Relaxed structures from a DFT study of the reaction SiH2Cl2* → SiH2Cl* + Cl* on Si-terminated PtSi(011) (axes b < a < c) precovered with 5.1 F per nm²

They can include metastable forms and reference structures, such as a clean host or a free molecule. Learned potentials proposed many of the starting structures, and made any amorphous part.

A slab (F8Pt48Si48), relaxed in rev-vdW-DF2 with the first 48 atoms held:
104
Lattice="13.2958 0 0 -5.9615 11.8844 0 0 0 25" pbc="T T F"
Si 6.135 1.099 6
Si 12.101 1.52 6
Si 1.321 4.07 6
Si 7.286 4.491 6
Si -3.494 7.041 6
Si 2.472 7.462 6
Si 4.988 10.012 6
Si -2.342 10.433 6
Pt 3.877 0.831 6.859
Pt 8.06 2.352 6.859
Pt -0.938 3.802 6.859
Pt 3.245 5.323 6.859
Pt 7.544 6.773 6.859
Pt -1.569 8.294 6.859
Pt 2.729 9.744 6.859
Pt 6.912 11.265 6.859
Pt 10.164 0.376 7.21
Pt 1.167 1.826 7.21
Pt 5.35 3.347 7.21
Pt 9.648 4.797 7.21
Pt 0.535 6.318 7.21
Pt 4.834 7.768 7.21
Pt -4.279 9.289 7.21
Pt 0.019 10.739 7.21
Si 7.906 0.108 8.069
Si 10.422 2.658 8.069
Si 3.091 3.079 8.069
Si 5.607 5.629 8.069
Si -1.723 6.051 8.069
Si 0.793 8.601 8.069
Si 6.758 9.022 8.069
Si -4.021 11.572 8.069
Si 4.608 0.151 9.099
Si 7.124 2.701 9.099
Si -0.206 3.122 9.099
Si 2.31 5.672 9.099
Si 8.275 6.093 9.099
Si -2.505 8.643 9.099
Si 3.461 9.065 9.099
Si 5.977 11.615 9.099
Pt 0.567 0.984 9.958
Pt 4.866 2.433 9.958
Pt 9.049 3.955 9.958
Pt 0.051 5.405 9.958
Pt 4.234 6.926 9.958
Pt 8.533 8.376 9.958
Pt -0.58 9.897 9.958
Pt 3.719 11.347 9.958
Pt 6.939 0.468 10.272
Pt 11.176 1.955 10.269
Pt 2.124 3.439 10.27
Pt 6.362 4.926 10.27
Pt -2.691 6.41 10.27
Pt 1.548 7.896 10.27
Pt 5.791 9.381 10.27
Pt -3.266 10.868 10.27
Si 2.852 1.295 11.078
Si 8.934 1.644 11.079
Si -1.962 4.266 11.078
Si 4.12 4.615 11.079
Si 6.518 7.237 11.078
Si -0.694 7.586 11.079
Si 1.704 10.208 11.078
Si 7.787 10.557 11.078
Si -0.455 1.204 12.29
Si 5.522 1.617 12.29
Si 8.027 4.174 12.29
Si 0.707 4.589 12.29
Si 3.212 7.146 12.29
Si 9.189 7.56 12.29
Si -1.602 10.117 12.29
Si 4.375 10.531 12.29
Pt 10.495 0.955 13.07
Pt 1.537 2.381 13.071
Pt 5.681 3.925 13.071
Pt 10.018 5.352 13.071
Pt 0.867 6.897 13.072
Pt 5.204 8.323 13.071
Pt -3.948 9.868 13.071
Pt 0.389 11.294 13.074
Pt 3.569 0.415 13.168
Pt 7.827 1.889 13.17
Pt -1.246 3.386 13.167
Pt 3.013 4.861 13.168
Pt 7.235 6.357 13.168
Pt -1.802 7.832 13.168
Pt 2.421 9.329 13.167
Pt 6.68 10.802 13.167
Si 1.301 0.142 14.105
Si 3.785 2.712 14.105
Si 9.783 3.113 14.106
Si -1.029 5.683 14.105
Si 4.968 6.084 14.105
Si 7.453 8.654 14.105
Si 0.154 9.054 14.106
Si 2.638 11.625 14.105
F 1.043 0.275 15.681
F 4.019 2.543 15.681
F 9.529 3.248 15.683
F -0.794 5.512 15.681
F 4.712 6.219 15.681
F 7.686 8.485 15.682
F -0.103 9.187 15.682
F 2.879 11.451 15.68
